DFT results

trigonal NaSScSe (P3m1) / mBEEF (remark: doubtful) / hole mass (harmonic mean over directions) 0.538 m_e
tetragonal CdGeK2S4 (I-4) / LDA / hole mass (harmonic mean over directions) 0.805 m_e / elastic constant C11 71.95 GPa / elastic constant C12 26.80 GPa / elastic constant C13 23.53 GPa / elastic constant C33 28.84 GPa
LiBaOH (P4/nmm) / HSE06 (remark: doubtful) / hole mass (harmonic mean over directions) 0.828 m_e
trigonal Al2C2Ca (P-3m1) / PBEsol / hole mass (harmonic mean over directions) 0.468 m_e / shear modulus (Hill average) 112.2 GPa / Young's modulus (Hill average) 261.7 GPa / elastic constant C11 305.3 GPa / elastic constant C12 64.93 GPa
rhombohedral BePb3STe3 (R3m) / r²SCAN / hole mass (harmonic mean over directions) 0.375 m_e
rhombohedral AlGa2In2N5 (R3m) / r²SCAN / hole mass (harmonic mean over directions) 0.384 m_e
orthorhombic AlGaPSb (P2221) / r²SCAN / hole mass (harmonic mean over directions) 0.195 m_e / highest zone-centre vibration of the computed cell 385.1 cm⁻¹
Ag2ScGaSe2Te2 (C2) / r²SCAN+D3(BJ)-ATM / hole mass (harmonic mean over directions) 0.663 m_e